First-principles data

At the SevenNet-l3i5 (machine-learned potential) level, Cu3Rh3Sn2 [No. 166] shows an elastic stiffness constant C11 of 194.2 GPa, an elastic stiffness constant C12 of 151.8 GPa, an elastic stiffness constant C13 of 95.05 GPa, an elastic stiffness constant C33 of 220.4 GPa and an elastic stiffness constant C44 of 3.41 GPa. At the MACE-MPA-0 (machine-learned potential) level, CuInNi [No. 156] shows an elastic stiffness constant C11 of 203.5 GPa, an elastic stiffness constant C12 of 98.60 GPa, an elastic stiffness constant C13 of 73.29 GPa, an elastic stiffness constant C33 of 158.1 GPa and an elastic stiffness constant C44 of 28.96 GPa. According to PET-OMat-S (machine-learned potential), AgCrSe2 [No. 166] has an elastic stiffness constant C11 of 97.37 GPa, an elastic stiffness constant C12 of 45.45 GPa, an elastic stiffness constant C13 of 49.13 GPa, an elastic stiffness constant C33 of 83.60 GPa and an elastic stiffness constant C44 of -6.27 GPa. At the PBE+D3(BJ) level, AgCl4Sb [No. 156] (remark: doubtful: the cell is unstable against strain in DFT) shows an elastic stiffness constant C11 of 23.15 GPa, an elastic stiffness constant C12 of 45.06 GPa, an elastic stiffness constant C13 of 8.10 GPa, an elastic stiffness constant C33 of 12.92 GPa and an elastic stiffness constant C44 of -1.98 GPa. According to PET-OMat-S (machine-learned potential), Ag2NiSn [Fm-3m] has an elastic stiffness constant C11 of 79.37 GPa, an elastic stiffness constant C12 of 100.9 GPa and an elastic stiffness constant C44 of 44.67 GPa. According to PET-OMat-S (machine-learned potential), GaP2Y [No. 156] (remark: doubtful: the cell is unstable against strain in DFT) has an elastic stiffness constant C11 of 71.11 GPa, an elastic stiffness constant C12 of 34.39 GPa, an elastic stiffness constant C13 of 46.65 GPa, an elastic stiffness constant C33 of 102.2 GPa and an elastic stiffness constant C44 of -30.24 GPa. According to rigid-ion Morse (force field), Al2O6SrTi [No. 123] has an elastic stiffness constant C11 of 207.2 GPa, an elastic stiffness constant C12 of 224.2 GPa, an elastic stiffness constant C13 of 131.5 GPa, an elastic stiffness constant C33 of 314.4 GPa and an elastic stiffness constant C44 of 36.85 GPa. According to PBEsol, GeTi [No. 216] (remark: doubtful: the cell is unstable against strain in DFT) has an elastic stiffness constant C11 of 50.40 GPa, an elastic stiffness constant C12 of 70.26 GPa and an elastic stiffness constant C44 of -19.44 GPa. According to PET-MAD-S 1.6 (machine-learned potential), Ge6HfSi5 [No. 156] has an elastic stiffness constant C11 of 109.1 GPa, an elastic stiffness constant C12 of 51.91 GPa, an elastic stiffness constant C13 of 49.39 GPa, an elastic stiffness constant C33 of 148.4 GPa and an elastic stiffness constant C44 of -121.1 GPa. At the PBEsol level, HfNiSi [F-43m] (remark: doubtful) shows an elastic stiffness constant C11 of 294.2 GPa, an elastic stiffness constant C12 of 104.8 GPa, a polycrystalline Poisson's ratio ν (Hill average) of 0.264 and an isotropic aggregate V_P of 5.603 km s⁻¹. According to MACE-MPA-0 (machine-learned potential), Cd2MnRh [No. 225] (remark: doubtful: the cell is unstable against strain in DFT) has an elastic stiffness constant C11 of 83.78 GPa, an elastic stiffness constant C12 of 104.9 GPa and an elastic stiffness constant C44 of 79.72 GPa. At the PET-OMat-S (machine-learned potential) level, Cu2PdSn [No. 216] shows an elastic stiffness constant C11 of 119.0 GPa, an elastic stiffness constant C12 of 123.1 GPa and an elastic stiffness constant C44 of 47.93 GPa. According to PET-OMat-S (machine-learned potential), MoNb [No. 166] has an elastic stiffness constant C11 of 259.5 GPa, an elastic stiffness constant C12 of 146.6 GPa, an elastic stiffness constant C13 of 145.8 GPa, an elastic stiffness constant C33 of 334.2 GPa and an elastic stiffness constant C44 of 12.96 GPa. At the PBEsol level, As2Mg4S [No. 187] (remark: doubtful: the cell is unstable against strain in DFT) shows an elastic stiffness constant C11 of 66.40 GPa, an elastic stiffness constant C12 of 43.18 GPa, an elastic stiffness constant C13 of 20.80 GPa, an elastic stiffness constant C33 of 102.7 GPa and an elastic stiffness constant C44 of -17.56 GPa. According to PET-MAD-S 1.6 (machine-learned potential), AgAuPd2 [No. 225] has an elastic stiffness constant C11 of 122.8 GPa, an elastic stiffness constant C12 of 131.7 GPa and an elastic stiffness constant C44 of 78.48 GPa. At the MACE-MPA-0 (machine-learned potential) level, PbMnPAs [P3m1] shows an elastic stiffness constant C11 of 29.01 GPa, an elastic stiffness constant C12 of 32.49 GPa, an elastic stiffness constant C13 of 12.44 GPa, an elastic stiffness constant C33 of 43.45 GPa and an elastic stiffness constant C44 of 8.76 GPa. At the PBEsol level, Ni [Im-3m] (remark: doubtful: the cell is unstable against strain in DFT) shows an elastic stiffness constant C11 of 167.1 GPa, an elastic stiffness constant C12 of 249.5 GPa and an elastic stiffness constant C44 of 175.6 GPa. At the PBEsol level, LaScO3 [P3m1] (on the lattice of LaLuO3) shows an elastic stiffness constant C11 of 167.8 GPa, an elastic stiffness constant C12 of 112.8 GPa, an elastic stiffness constant C13 of 51.39 GPa, an elastic stiffness constant C33 of 93.58 GPa and an elastic stiffness constant C44 of 49.39 GPa. At the MACE-MPA-0 (machine-learned potential) level, KLiO6Ta2 [No. 146] shows an elastic stiffness constant C11 of 152.6 GPa, an elastic stiffness constant C12 of 9.86 GPa, an elastic stiffness constant C13 of 33.37 GPa, an elastic stiffness constant C33 of 199.6 GPa and an elastic stiffness constant C44 of -39.09 GPa. According to LDA, Ga2S3 [No. 164] (lattice parameters set to In2S3 values) (remark: doubtful) has an elastic stiffness constant C11 of 53.93 GPa, an elastic stiffness constant C12 of 51.35 GPa, an elastic stiffness constant C13 of -4.04 GPa, an elastic stiffness constant C33 of -4.80 GPa and an elastic stiffness constant C44 of 5.48 GPa. According to PET-OMAD-S (machine-learned potential), GePbCSn [P3m1] has an elastic stiffness constant C11 of 107.3 GPa, an elastic stiffness constant C12 of 46.47 GPa, an elastic stiffness constant C13 of 47.50 GPa, an elastic stiffness constant C33 of 77.15 GPa and an elastic stiffness constant C44 of -0.93 GPa. According to PET-OMat-S (machine-learned potential), SeSrTeZn [No. 160] has an elastic stiffness constant C11 of -323.1 GPa, an elastic stiffness constant C12 of 416.6 GPa, an elastic stiffness constant C13 of 25.53 GPa, an elastic stiffness constant C33 of 67.13 GPa and an elastic stiffness constant C44 of -181.8 GPa. According to PET-MAD-S 1.6 (machine-learned potential), ZnSe2 [Pa-3] (on the lattice of CdSe2) has an elastic stiffness constant C11 of 15.16 GPa, an elastic stiffness constant C12 of 29.55 GPa and an elastic stiffness constant C44 of 31.54 GPa. At the PBE level, NaCa2Sb3O10 [P4/mmm] (remark: doubtful: the cell is unstable against strain in DFT) shows an elastic stiffness constant C11 of 216.3 GPa, an elastic stiffness constant C12 of 5.74 GPa, an elastic stiffness constant C13 of 54.05 GPa, an elastic stiffness constant C33 of 110.6 GPa and an elastic stiffness constant C44 of -221.5 GPa.